Compound; Space group; Method; Calculated band gap [eV]
ZnAg2SiTe4; I-4; r2SCAN meta-GGA; 1.04